clean CoSi$_2$(111) surface with Si–Co–Si trilayer termination, Cl atom (in Cl3Zr; bonded to Zr) of reacted ZrCl4 (split into Cl3Zr (on Co and Si) and Cl (on Co and Si)), coverage 0.91 per nm²
functional: RPBE ΔSCF on r2SCAN+rVV10 geometries
remark: its lab check passed, but had no case like this; other products may be lower
E$_B$(Cl 2p3/2) (E$_F$ = 0, calibrated to one experimental line): 198.14 eV

the gas-phase reaction Zr(NHMe)(NMe2)3 → ZrH(NMe2)3 + HN=CH2
functional: CCSD(T)//PBE0-D3(BJ)
remark: not checked against measurements; the saddle lies below the separated products
single-step enthalpy barrier at 298 K: 168.5 kJ/mol

Th segregant at the coincidence interface between Ir(111) and β-Si$_3$N$_4$(0001), one solute atom per 1.60 nm², matched at 25:3 surface cells, rotated by 30°, Si3N4 strained by 3.2% and 3.2%
functional: RPBE
remark: the same calculation in r2SCAN missed its lab check; an idealized interface, with no sites tried inside the Si3N4
free-surface minus interface segregation energy per solute atom (Rice-Wang, negative = embrittling), with the solute on the Ir fracture surface: 1.05 eV

the reaction Ru(CH2CHCH2)(CH2CCH2)* → Ru(CH2CHCH2)* + CH2CCH2* on Ru(0001)
functional: rev-vdW-DF2
r(Ru···C) of the scissile bond in the transition structure: 2.68 Å
imaginary frequency of the transition state (magnitude, rigid slab): 15 1/cm
net atomic Bader charges summed over the adsorbate in the transition state: -0.39 e
zero-point energy contribution to the forward activation barrier: 0.06 eV

V_O with NH added, near the amorphous Al$_2$O$_3$/amorphous InGaZnO$_4$ interface, 0.7 Å into the amorphous InGaZnO4 from interface 2
functional: r2SCAN meta-GGA
remark: one site in one model; a metastable level in HSE06; the glass itself may hold the carrier; the passivant doesn't stay bonded at the defect; includes a wider rearrangement of the stack; the same calculation in HSE06 missed its lab check
thermodynamic transition level ε(+2/+1) relative to the valence band maximum of amorphous InGaZnO$_4$: 0.91 eV

ionizing collision of an electron with a free CHFBrI molecule producing CFBrI + H⁺ + 2e
functional: PBE0-D3(BJ)//ωB97X-D3(BJ)
E$_{th}$ (thermochemical, 0 K): 17.51 eV

gas-phase reaction PH2(SH) → PH + H2S
functional: transition-state theory on CCSD(T)//PBE0-D3(BJ)
remark: not checked against measurements; the products need a change of spin
decadic logarithm of k∞ in s⁻¹ at a temperature of 200 °C: -13.5
decadic logarithm of k∞ in s⁻¹ at a temperature of 300 °C: -8.7
decadic logarithm of k∞ in s⁻¹ at a temperature of 400 °C: -5.4

(B, H) co-doped rutile TiO$_2$ (1 Ti-site B and 1 interstitial H in 8 f.u.), lowest arrangement found, stress-free, space group P1
functional: DD-PBE0 on r2SCAN+rVV10 geometries
remark: not checked against measurements
calculated band-gap energy: 3.54 eV

amorphous HfO2 with 6.7 OH per nm², reaction O-H* + Hf(NMe2)4 → O-Hf(NMe2)3* + HNMe2 (Hf(NMe2)4 = tetrakis(dimethylamido)hafnium) at a full inhibitor layer of (diethylamino)trimethylsilane (bound by SiMe3(NEt2) + H* → SiC3H9* + C4H11N; 2.5 per nm²), 1.19 nm² cell
functional: HSE06-D3(BJ)//r2SCAN+rVV10
remark: not checked against measurements; one patch of a glass that a learned potential made; the top may be a constrained point on the way into the layer
ΔE‡ relative to the separated reactants: 0.68 eV
surface reaction barrier starting from the adsorbed state: 1.68 eV
ΔE$_{TS}$, inhibited minus uninhibited surface, each at its best site: 2.73 eV

O vacancy near the interface of the (001) face of monoclinic HfO$_2$ on amorphous SiO$_2$, 2.2 Å into the amorphous SiO2 from interface 1, total charge +1, reaction: among the atoms of Si-H-Si, a step that breaks Hf-O, Hf-O, Si-O, Si-O and Si-H and forms Si-Si and O-H
functional: r2SCAN + transition-state theory with a kT/h prefactor
remark: one path at one site in one model; a more direct path may be much lower; may include a change elsewhere in the stack; not checked against measurements
decadic logarithm of the forward rate constant in 1/s, corrected for zero-point energy, at 125 °C: -29.1
decadic logarithm of the forward rate constant in 1/s, corrected for zero-point energy, at 400 °C: -11.7

reaction HMe-amd* → Me-amd* + H* on Sc/Si-terminated ScSi(010) (axes c < a < b), HMe-amd: N,N'-dimethylacetamidine, Me-amd: N,N'-dimethylacetamidinate
functional: harmonic transition-state theory on rev-vdW-DF2
remark: this method missed its lab check on barriers; the program warned about an electronic state
log10 of the forward rate constant in s⁻¹ at 200 °C: 11.1
log10 of the forward rate constant in s⁻¹ at 300 °C: 11.6
log10 of the forward rate constant in s⁻¹ at 400 °C: 12.0
log₁₀(k_−1/s⁻¹), reverse step, per site with θ = 1 for each reacting adsorbate, T = 300 °C: -1.2
common logarithm of the reaction probability per molecule striking the surface from the gas at 300 °C: 0.0

solid C8H20Sb2 (SMILES C[CH2][Sb]([CH2]C)[Sb]([CH2]C)[CH2]C), molecular crystal, space group P-1, 2 formula units per primitive cell
functional: r2SCAN-D4//rev-vdW-DF2
remark: the same calculation in rev-vdW-DF2 missed its lab check on differences between like compounds; melting and decomposition are ignored; the crystal's bond lengths may be wrong, to judge by measurements
log10 of the 25 °C saturation vapor pressure in Pa: -0.1
log10 of the 50 °C saturation vapor pressure in Pa: 1.3
log10 of the 100 °C saturation vapor pressure in Pa: 3.4
log10 of the 150 °C saturation vapor pressure in Pa: 5.0
subl. temp. (VP = 1 mmHg): 342 K

wurtzite AlN (space group P6$_3$mc, #186), palladium replacing aluminum
functional: r2SCAN with HSE06 band edges
0–0 transition energy for electron capture starting from charge state 0: 2.82 eV
reorganization energy for electron capture by the q = 0 defect: 0.54 eV
average vibrational quantum for electron capture by a centre of charge 0: 85 meV
Huang–Rhys factor S (lower bound, electron capture, q = 0): 6.4
configuration-coordinate crossing-point barrier for electron capture by the 0 charge state: 2.38 eV
free-to-bound emission linewidth at 300 K (electron capture in charge state 0): 0.52 eV

a-InGaZnO$_4$ cooled at a rate of 270 × 10¹² K/s, O atom (bonded to 2 In and 2 Ga; 2.53 Å from the defect) at an O vacancy holding one H (charge -1; as H on metal; the missing O was bonded to 1 In, 1 Ga and 2 Zn; nearest metals Zn at 1.7 Å, Zn at 1.8 Å, Ga at 1.8 Å, In at 2.6 Å and Zn at 3.3 Å)
functional: HSE06 on r2SCAN geometries
remark: such values missed their lab check; a learned potential made the glass; it may ionize in a larger cell; metals trap two of the electrons, and in HSE06 such forms are almost never as stable as charge +1
¹⁷O quadrupole coupling constant (C_Q): 2.38 MHz

di-sec-butylamine adsorbed on α-cristobalite SiO2(101) with 4.9 single silanols per nm², coverage 0.61 per nm², intact
functional: ωB97M-V//r2SCAN+rVV10
remark: the same calculation in r2SCAN+rVV10 missed its lab check
adsorption energy, negative when adsorption is favourable: -1.06 eV

an isolated pair of neutral C and O atoms, lowest electronic state found
functional: scalar-relativistic r2SCAN
energy of the highest occupied orbital at an internuclear distance of 0.05 Å: -5.04 eV
energy of the highest occupied orbital at an internuclear distance of 0.07 Å: -5.69 eV
energy of the highest occupied orbital at an internuclear distance of 0.1 Å: -6.02 eV
energy of the highest occupied orbital at an internuclear distance of 0.125 Å: -5.36 eV
energy of the highest occupied orbital at an internuclear distance of 0.15 Å: -4.90 eV
energy of the highest occupied orbital at an internuclear distance of 0.2 Å: -4.37 eV

isolated neutral Cr–Bi atom pair, lowest electronic state found, relative to the separate atoms
functional: scalar-relativistic Hartree-Fock
remark: not checked against measurements
energy relative to the separated atoms at R = 0.3 Å: 11008.2 eV
energy relative to the separated atoms at R = 0.35 Å: 7299.5 eV
energy relative to the separated atoms at R = 0.4 Å: 4991.1 eV
energy relative to the separated atoms at R = 0.45 Å: 3539.3 eV
energy relative to the separated atoms at R = 0.5 Å: 2579.2 eV
energy relative to the separated atoms at R = 0.6 Å: 1416.3 eV

β-Si$_3$N$_4$(0001) functionalized with NH$_2$ at 6.0/nm² and NH at 6.0/nm², gain peak (mostly the bend of NH bonded to two Si) in the infrared difference spectrum (after less before, reacting groups only, field normal to the surface, 20 cm-1 line width) of the step N-H* + SiH3(NiPr2) → N-SiH3* + HNiPr2, 1.5 nm² cell
functional: r2SCAN+rVV10
remark: such values missed their lab check in r2SCAN+rVV10; the product may have lower forms
harmonic vibrational wavenumber ν̃: 1203 1/cm

bare, unpassivated (0001) surface of the α polymorph of Al$_2$O$_3$, C atom (bonded to H and 2 C, and to Al of the surface) of intact adsorbed pyrrole, coverage 0.73 per nm²
functional: r2SCAN+rVV10
d_C-H: 1.08 Å
d$_{min}$(C–C): 1.40 Å
length of the longest carbon–carbon bond: 1.44 Å
bond length between adsorbate C and surface Al: 2.23 Å
vertical position with respect to the top non-H surface atom prior to adsorption: 2.6 Å

gas-phase reaction [In(NEt2)3]2 → 2 In(NEt2)3
functional: r2SCAN-D4//PBE0-D3(BJ)
remark: not checked against measurements
ΔH$_{diss}$(298 K): 167.4 kJ/mol

a-In–Ga–Zn–O with cation ratio In:Ga:Zn = 4:1:1, O atom (bonded to 3 In and 1 Zn; 3.89 Å from the defect) at interstitial H (charge -1; as H on metal; nearest metals In at 1.8 Å, In at 2.0 Å, In at 2.9 Å, In at 3.0 Å and Ga at 3.0 Å)
functional: r2SCAN meta-GGA
remark: not checked against measurements; a learned potential made the glass; usually not the lowest form at this charge; without the cell's charged background, about 0.2 eV higher per unit of positive charge; with the core hole its sign may differ
initial-state O 1s core-level binding energy shift relative to the O average in the defect-free film: -0.16 eV
initial-state oxygen 1s core-electron binding energy minus that of the same atom without the defect: 0.03 eV

the gas-phase dissociative ionization e⁻ + OsOCl4 → OsCl4⁺ + O + 2 e⁻
functional: r2SCAN-D4//ωB97X-D3(BJ)
remark: not checked against measurements
E$_{th}$ (thermochemical, 0 K): 13.63 eV

charge-compensated Al-doped tetragonal HfO$_2$ (P42/nmc) with Al on 6.25% of cation sites and vacancies on 1.56% of O sites, clamped to the polar phase's (001) plane at -3% biaxial strain, in its own lowest orientation, one quasi-random Hf30Al2O63 cell
functional: HSE06 on r2SCAN+rVV10 geometries
remark: not checked against measurements; the tetragonal cell is distorted, and is tetragonal only on average
calculated band-gap energy (counting any defect levels): 5.84 eV

a-In–Ga–Zn–O with cation ratio In:Ga:Zn = 1:3:2, O atom (bonded to 2 Ga and 1 Zn at 1.83 to 1.94 Å), defect-free, quenched sample 1
functional: r2SCAN meta-GGA
remark: such values missed their lab check; a learned potential made the glass
¹⁷O quadrupole coupling constant (C_Q): 5.42 MHz
electric field gradient asymmetry parameter: 0.46

zinc-blende GaP (space group F-43m), interstitial Zn
functional: HSE06 hybrid DFT
remark: a lower state may be missing; the guest may have taken a host atom's site; a further charge may be stable; this method missed its lab check
lowest stable charge state: 0.00 e

loss of Cl⁻ from ZrFCl$_2$ on gas-phase electron attachment to leave neutral ZrFCl
functional: ωB97M-V//ωB97X-D3(BJ)
remark: not checked against measurements
E$_{th}$ (thermochemical, 0 K): 1.77 eV

gaseous PtMe⁻, singlet, anion of: methylplatinum
functional: ωB97X-D3(BJ)
zero-point energy: 0.939 eV
lowest vibrational frequency in the harmonic approximation: 618 1/cm
ω$_{max}$ (harmonic): 3012 1/cm

Mo(HCl)(NH2)Cl3 adsorbed on Mo/N-terminated β-Mo2N(001)
functional: rev-vdW-DF2
N-H bond length of the adsorbed species: 1.03 Å

gaseous MoCl(NEtMe), name: chloro(ethylmethylamido)molybdenum
functional: ωB97M-V//ωB97X-D3(BJ)
remark: not checked against measurements
adiabatic ionization energy (AIE) including structural rearrangement of the cation: 6.68 eV

elementary step TaI$_4$* + * → TaI$_3$* + I* on Al$_3$Ta(110) with Al termination
functional: harmonic transition-state theory on rev-vdW-DF2
remark: this method missed its lab check on barriers
log10 of the forward rate constant in s⁻¹ at 200 °C: 10.9
log10 of the forward rate constant in s⁻¹ at 300 °C: 11.1
log10 of the forward rate constant in s⁻¹ at 400 °C: 11.3
log₁₀(k_−1/s⁻¹), reverse step, per site with θ = 1 for each reacting adsorbate, T = 300 °C: 6.8

gaseous FeCp, name: (cyclopentadienyl)iron
functional: ωB97M-V//ωB97X-D3(BJ)
remark: a ground state's spin is unsure
first vertical ionization energy: 6.65 eV
adiabatic IP: 6.49 eV

gaseous Rh(CO)2(NO), name: dicarbonyl(nitrosyl)rhodium
functional: CCSD(T)//ωB97X-D3(BJ)
remark: not checked against measurements; spin-contaminated
first vertical ionization energy: 8.90 eV
vertical electron affinity EA_v: 1.44 eV
EA_adiab: 1.74 eV
anion VDE: 1.96 eV